DFT results

Ni4PdAlGa2 (P4/mmm)
functional: GGA-PBEsol
V/N: 11.9 Å³/atom

CsNaCd2Sb2 (P-3m1)
functional: r2SCAN meta-GGA
V/N: 32.9 Å³/atom

Na2LiScCl6 (R3), neutral Sc-on-Na antisite (site 2 of 2), 40-atom cell, from the pure elements
functional: GGA-PBEsol
ΔEf: 1.17 eV

MgZnS2 (001) surface (Pnma), t_film = 13.7 Å
functional: HSE06 hybrid DFT
calculated minimum vertical band gap: 3.314 eV

Pt2Ni6Ge3Si5 (Pm), neutral Si vacancy (site 4 of 5), 32-atom cell, from the pure elements
functional: DFT-LDA
remark: doubtful: it includes the strain energy of another functional's geometry
ΔEf: 2.71 eV

Sb6SeTe8 (C2/m)
functional: HSE06+D3
cell parameter a: 21.99 angstrom
lattice parameter b: 4.225 angstrom
length of lattice vector c: 10.50 angstrom
crystallographic density Dx: 6.408 g/cm^3
average distance from each atom to its closest neighbor: 2.988 angstrom
interaxial angle β in the conventional cell: 103.5 °

Sc4C2SbAs (Amm2)
functional: vdW-DF-cx
calculated band-gap energy: 0.00 eV

CsRb4F5 (010) surface (C2/m), t_film = 4.0 Å
functional: HSE06 hybrid DFT
average distance from each atom to its closest neighbor: 2.620 angstrom
vertical distance between the film's topmost and bottommost nuclei: 2.547 angstrom
shortest interatomic distance: 2.606 angstrom

Sc6PtTe2 (10-10) surface (P-62m), t_film = 6.7 Å
functional: HSE06 hybrid DFT
remark: doubtful: it includes the strain energy of another functional's geometry
surface energy σ: 0.81 J/m^2

A15 Ti3Ir, Re substitutional on Ir (Re(Ir)), 1-in-8 replacement
functional: r2SCAN+D3(BJ)+SOC
substitution energy: 1.96 eV

Mg2SbAs3 (Cmc21)
functional: r2SCAN meta-GGA
heat of formation: -0.35 eV atom⁻¹

Mg4ZrZn5 (110) surface (P4/mmm), t_film = 9.1 Å
functional: GGA-PBEsol
workfunction: 3.83 eV

Mg2Cd2ZnS3Se2 (Cm)
functional: HSE06 hybrid DFT
Cd–neighbour distance averaged over the 4 closest atoms: 2.582 angstrom
Mg–neighbour distance averaged over the 4 closest atoms: 2.508 angstrom

YMn3Ga4O12 (Im-3)
functional: SevenNet-0 (machine-learned potential)
remark: not the ground state
B0: 179 GPa

Sc3Zn4Al2 (001) surface (C2/m), t_film = 14.5 Å
functional: PET-OMAD-S (machine-learned potential)
surface energy σ: 1.28 J/m^2

Ag4CuIn (P4/mmm), Au substitutional on Ag (Au(Ag)) (13-fold site), 1-in-16 replacement
functional: r2SCAN meta-GGA
cell parameter a: 2.982 angstrom
length of lattice vector c: 11.62 angstrom
mean dopant–neighbour distance over the 13 closest atoms: 2.878 angstrom
volume change per atom: 0.049 %

Rh5Cu (P4/mmm)
functional: DFT-LDA
DOS within ~0.2 eV of EF: 1.339 states/eV per atom

NaPoSe2 (I41/amd)
functional: r2SCAN meta-GGA
heat of formation: -0.61 eV atom⁻¹

Cr5Al (P4/mmm)
functional: GGA-PBEsol
remark: doubtful
wavenumber of the lowest-lying optical phonon at the Brillouin zone centre (negative if imaginary): 143.3 1/cm

Zr3C2O (010) surface (C2/m), t_film = 9.8 Å
functional: GGA-PBEsol
workfunction: 2.85 eV

HgAl2SeTe3 (P1), Sb substituting for Se, 1 in 5
functional: TM
cell spin magnetic moment: 0.998 μ_B
largest local spin magnetic moment μ_spin: 0.275 μ_B

TiNbZn2 (P4/mmm), neutral interstitial H (H(i)), supercell size: 32 atoms, reference: pure elements
functional: MACE-MPA-0 (machine-learned potential)
ΔEf: -0.22 eV

Ag6Ni2RhAu3 (Cmmm)
functional: HISS
calculated band-gap energy: 0.00 eV

Ga6P2AsSb3 (P1), neutral As on the Ga site (As(Ga)) (site 5 of 6), supercell size: 24 atoms, reference: pure elements
functional: WC
remark: doubtful: it includes the strain energy of another functional's geometry
ΔEf: 1.62 eV